the reaction Pt(MeCp)(CH3)2* → Pt(CH3)2* + (MeCp)* on Si-terminated PtSi(011) (axes b < a < c) by harmonic transition-state theory on rev-vdW-DF2 (remark: this method missed its lab check on barriers; a pose with a barely broken bond is lower; the barrier may be far too high, as the path may not begin at the reactant's lowest pose) => log10(k_rev/s⁻¹) at 300 °C, per site at unit coverages 0.5
GaP (gallium monophosphide) in F-43m, slip by 1/2[1-10] on (111), shuffle-type slip, 2×10²⁰ e⁻/cm³ of free carriers by PBEsol on r2SCAN geometries (remark: not checked against measurements) => γ_usf with in-plane atomic positions held fixed and relaxation along the plane normal 1313 mJ/m²
amorphous HfO2 with 6.7 OH per nm², bis(dimethylamino)dimethylsilane adsorbed, 1.19 nm² cell by transition-state theory on HSE06-D3(BJ)//r2SCAN+rVV10 (remark: not checked against measurements; one patch of a glass that a learned potential made) => activation energy for molecular desorption from the Arrhenius equation at 250 °C 1.22 eV, lg(k_des/s⁻¹), molecular desorption, T = 150 °C 5.3, lg(k_des/s⁻¹), molecular desorption, T = 250 °C 8.1, lg(k_des/s⁻¹), molecular desorption, T = 350 °C 10.0, lg(k_des/s⁻¹), molecular desorption, T = 450 °C 11.3
Ru interstitial in hydrogenated amorphous silicon carbonitride (a-SiCN:H, 39 at.% H), total cell charge 0, mean over cells of the lowest-energy site by PBEsol on r2SCAN geometries (remark: not checked against measurements; the glass is a bond-switching model; the glass settled further in some cells) => solution energy with respect to elemental bulk Ru 2.00 eV, E_sol vs. isolated Ru atom -5.77 eV
amorphous InGaZnO4 with 6.9 OH per nm², reaction O-H* + O-SiH2(NHtBu)* → (O)2SiH2* + tBuNH2 (later ligand exchange; following O-H* + SiH2(NHtBu)2 → O-SiH2(NHtBu)* + tBuNH2; the grafted Si is bonded to one O of the surface), 1.16 nm² cell by r2SCAN+rVV10 (remark: not checked against measurements; one patch of a glass that a learned potential made) => reaction energy to separated products at the most favourable site found 0.24 eV
non-crystalline In–Ga–Zn oxide with [In]:[Ga]:[Zn] = 2:3:1, Ga atom (with a share of the trapped electrons; neighbours O at 1.92, 1.92, 1.96 and 2.02 Å; nearest metal Ga at 2.65 Å; 2.22 Å from the defect) at an O vacancy holding one H (charge -1; as H on metal; the missing O was bonded to 1 In and 2 Ga; nearest metals Ga at 2.0 Å, In at 2.1 Å, Ga at 2.2 Å, Ga at 2.6 Å and Ga at 3.4 Å) by r2SCAN ΔSCF (remark: not checked against measurements; a learned potential made the glass; it may ionize in a larger cell; metals trap two of the electrons, and in HSE06 such forms are almost never as stable as charge +1; without the cell's charged background, about 0.2 eV higher per unit of positive charge) => Ga 2p binding energy relative to the average for gallium in the defect-free film -0.94 eV
rock-salt yttrium monoselenide in Fm-3m, relaxed using the r2SCAN functional by r2SCAN+SOC (remark: the lattice has imaginary phonons at 295 K in one or more functionals) => average carrier speed at the Fermi level 9.13 ×10⁵ m/s
diamond cubic elemental silicon, hydrogen in an interstitial position (H_i), N↑ − N↓ equivalent to 1 μB at q = 0 and 0 μB at q = -1, higher-lying local minimum at q = 0 by DFT-HSE06 (remark: one charge is never the lowest (negative U); such values missed their lab check) => 0 K emission peak width (FWHM) for capture of a CBM electron by the 0 charge state 0.15 eV, spectral width of the emission at T = 0 K (h⁺ capture, initial q = -1) 0.13 eV
cyclo[C(CHCH3)CHCHCHCH]* on Ir(111) by detailed balance with unit sticking on rev-vdW-DF2 (remark: this method missed its lab check on binding energies) => log₁₀ of the desorption rate coefficient in s⁻¹ at 200 °C -19.0, log₁₀ of the desorption rate coefficient in s⁻¹ at 300 °C -12.3, log₁₀ of the desorption rate coefficient in s⁻¹ at 400 °C -7.5
isolated neutral H–Sr atom pair, best candidate found for the electronic ground state by scalar-relativistic r2SCAN => ε_HOMO(R = 0.6 Å) -3.65 eV, ε_HOMO(R = 0.7 Å) -3.60 eV, ε_HOMO(R = 0.8 Å) -3.28 eV, ε_HOMO(R = 0.9 Å) -3.28 eV, ε_HOMO(R = 1 Å) -3.17 eV, ε_HOMO(R = 1.1 Å) -3.03 eV
ZrB2 (zirconium boride) in P6/mmm, AlB2-type, (10-11)[-12-10] shear, other stress components relaxed by DFT-PBEsol (remark: the same calculation in r2SCAN missed its lab check) => ideal shear strength (ISS) taken as the first peak in true stress 47.4 GPa
gaseous AsOCl3⁺, doublet, cation of: trichlorooxoarsenic by ωB97X-D3(BJ) => minimum Cl atomic spin population (Hirshfeld) 0.00, maximum Hirshfeld spin population on a single Cl atom 0.05
hydroxylated α-Al2O3(0001) surface with 15.3 bridging OH groups per nm², O atom (in AlClHO; bonded to H and Al; accepting an H bond from O) of the adsorbed product of the step O-AlCl2* + H2O → O-AlCl(OH)* + HCl (earlier: AlCl3 monomer binds at O-H and loses Cl as HCl), surface concentration Γ = 0.73 nm⁻² by PBEsol ΔSCF on r2SCAN+rVV10 geometries (remark: its lab check passed, but had no case like this; the product may have lower forms) => BE(O 1s) relative to E_vac of the surface prior to adsorption (single-line experimental calibration) 535.32 eV, XPS chemical shift of O 1s from the substrate component 0.98 eV
gas-phase reaction HfCl4 + SiH3OH → Hf(OSiH3)Cl3 + HCl, second reactant: a molecular model of a lone silanol, in its smallest model; surface modeled: silica by PW6B95-D3(BJ)//ωB97X-D3(BJ) (remark: not checked against measurements) => heat of reaction ΔH at 298 K -13.6 kJ/mol
an isolated pair of neutral Ga and Y atoms, lowest electronic state found, spin-unrestricted by scalar-relativistic r2SCAN => excess of α over β electrons at an interatomic distance of 0.7 Å 4, excess of α over β electrons at an interatomic distance of 0.8 Å 4, excess of α over β electrons at an interatomic distance of 0.9 Å 4, excess of α over β electrons at an interatomic distance of 1 Å 0.00, excess of α over β electrons at an interatomic distance of 1.1 Å 0.00, excess of α over β electrons at an interatomic distance of 1.2 Å 0.00
B in place of one Al atom 2.5 Å below the Al/Sc-terminated Al3Sc(111) surface by rev-vdW-DF2 (remark: this method missed its lab check on pure metals) => ΔE_sub (B from BH3(g) − 3/2 H2(g), Al to Al(s)) 0.85 eV, E_seg (vs. equivalent site 4.9 Å deep, negative when this site is preferred) -0.12 eV
t-Hf0.5Zr0.5O2 (110) slab in vacuum (P42/nmc, 6 cation layers), indexed on a 3.6 × 3.6 × 5.2 Å cell, Hf and Zr in alternate planes, at +3% biaxial strain, bare, held to its symmetry by one-shot HSE06 on r2SCAN+rVV10 orbitals and geometries (remark: not checked against measurements; keeps its phase only while its symmetry is held) => E_surf (mean of both faces, relative to the equally strained crystal) 2.01 J/m^2, ΔE vs. unstrained bulk m-phase (P21/c) 780.3 meV per cation
HCHO* -> CH2* + O* on γ-TiAl(110) with Al termination by rev-vdW-DF2 (remark: this method missed its lab check; a structure isn't fully relaxed) => barrier height from the adsorbed reactant to the transition state 0.68 eV, ETS − E(gas-phase reactant) -1.47 eV
substitutional Ru on the Ni site at the Σ5(310)[001] symmetric tilt grain boundary of CsCl-type NiAl, number of solute atoms per unit GB area = 3.86 nm⁻² by PBEsol + Landauer transport (remark: the same calculation in r2SCAN missed its lab check on pure metals' clean boundaries; may not be converged) => solute-induced increase in specific grain boundary resistance 0.065 fΩ m², area-normalized resistance 0.621 fΩ m², average electron reflection coefficient 38.5 %, ballistic Landauer conductance per unit area 0.6197 ×10¹⁵ S/m²
decomposition of adsorbed Mo(NH)(CO)2 to adsorbed Mo(CO)2 and NH over the Mo/N-terminated (001) surface of β-Mo2N by harmonic transition-state theory on optB88-vdW//rev-vdW-DF2 (remark: the same calculation in rev-vdW-DF2 missed its lab check on barriers; the surface itself rearranges) => log10(k_rev/s⁻¹) at 300 °C, per site at unit coverages 3.9
precomplex for the vapor-phase conversion of MoCl5 and Si(OH)2(OSiH3)2 into Mo(OSi(OH)(OSiH3)2)Cl4 and HCl, doublet; second reactant: a molecular model of a geminal silanol; surface modeled: silica by r2SCAN-D4//ωB97X-D3(BJ) (remark: not checked against measurements) => enthalpy relative to the separated reactants at 298 K -69.6 kJ/mol
polar orthorhombic (Pca21) HfO2 with Ce on 12.5% of the cation sites, with the dopants filling adjacent cation planes in turn, normal to the polar phase's a axis, stress-free, Hf28Ce4O64 cell by DFT-HSE06 => direction-averaged clamped-strain static permittivity 23.3, κ along the long axis a (static, fixed strain) 20.1, static dielectric tensor component ε22 at constant strain 24.8, clamped static relative permittivity along the polar axis c 25.0
the gas-phase dissociation MoO(OH)2⁻ → MoO(OH)⁻ + OH by ωB97M-V//ωB97X-D3(BJ) (remark: not checked against measurements) => dissociation energy at 0 K 4.61 eV
isolated neutral Ga–Pd atom pair, most stable electronic state found, E = 0 for the dissociated atoms by scalar-relativistic LDA (remark: not checked against measurements) => E_int at R = 1.3 Å 34.59 eV, E_int at R = 1.4 Å 19.93 eV, E_int at R = 1.5 Å 10.70 eV, E_int at R = 1.6 Å 4.888 eV, E_int at R = 1.8 Å -0.987 eV, E_int at R = 2 Å -3.060 eV
perovskite SrHfO3:Sc,Ta (1 Sc_Hf + 1 Ta_Hf per 8 f.u.), lowest-energy config. found, stress = 0, SG P-1, pseudocubic a ≤ b ≤ c by r2SCAN+rVV10 (remark: not checked against measurements) => lattice constant a 4.061 angstrom, unit cell parameter b 4.063 angstrom, unit cell parameter c 4.064 angstrom, unit-cell volume per formula unit (V/Z) 67.06 Å3, average bond angle at anions shared by neighboring octahedra 158.3 deg, max(abs(α − 90°), abs(β − 90°), abs(γ − 90°)) 0.2 deg
bare NiSi(010), in the setting Pnma, whose b is the shortest axis, C atom (bonded to H and 2 C, and to Ni of the surface; one of 2 alike) of intact adsorbed pyridine, coverage 0.89 per nm² by r2SCAN ΔSCF on r2SCAN+rVV10 geometries (remark: its lab check passed, but had no case like this; the thin slab distorts; the surface is metastable, as it has a lower form) => C 1s core-level binding energy relative to EF (calibrated against one experimental peak) 284.53 eV
wurtzite gallium mononitride, nitrogen-on-gallium antisite (N_Ga), charge -1, spin 1/2, about Cs symmetry, nucleus: N with 3 Ga at 1.85 to 1.86 Å, 2.65 Å from the atom with the most spin by PBEsol on HSE06 geometries => isotropic part of the nitrogen-14 hyperfine tensor 14.5 MHz, b(¹⁴N) in A∥ = a + 2b 4.03 MHz, ¹⁴N nuclear quadrupole coupling constant -1.77 MHz, N↑ − N↓ in the atom's Voronoi cell 0.083 electrons
vacancy-compensated Sb-doped Pca2₁ ZrO2, Sb on 6.25% of cation sites and vacancies on 1.56% of O sites, zero stress, single Zr30Sb2O63 SQS, single domain, axis 1 ∥ long axis, axis 3 ∥ P (fluorite reference) by DFT-PBEsol (remark: not checked against measurements) => C44 78 GPa, C55 78 GPa, C66 107 GPa
rutile-phase TiO2 containing 2 Gd in place of Ti and 1 vacant O site per 12 formula units, most stable configuration found, cell and ions fully relaxed, P1 symmetry, ideal rutile axes (a ≤ b) by DFT-PBEsol (remark: not checked against measurements; the rutile cell is partly reconstructed; the rutile cell can't hold a distortion that may lower it) => lattice constant a 4.674 angstrom, unit cell parameter b 4.691 angstrom, unit cell parameter c 3.089 angstrom, unit-cell volume per formula unit (V/Z) 33.73 Å3, max(abs(α − 90°), abs(β − 90°), abs(γ − 90°)) 5.0 deg
Ce-doped t-ZrO2 (P42/nmc, 6.25% Ce on cation sites), zero stress, one Zr30Ce2O64 special quasirandom structure (SQS) by DFT-r2SCAN (remark: not checked against measurements) => tr(ε∞)/3 5.21
beta-Ga2O3 in C2/m, interstitial N, in the lowest form on its migration path by DFT-HSE06 (remark: a rival form or path lies close; not checked against measurements) => lowest eigenvalue of the elastic dipole tensor in charge state +3, with the Fermi level at the VBM (positive for lattice expansion) 6.7 eV, elastic dipole tensor, middle principal component, q = +3, EF at VBM, positive if the defect expands the lattice 11.4 eV, P1 in the +3 charge state for EF = Ev (elastic dipole principal values ordered P1 ≥ P2 ≥ P3, positive for dilatation of the crystal) 22.9 eV
the gas-phase dissociative electron attachment e⁻ + GaH2(OSiMe3) → GaH2⁻ + OSiMe3 by B2GP-PLYP-D3(BJ)//ωB97X-D3(BJ) (remark: not checked against measurements) => thermodynamic threshold energy at 0 K 3.83 eV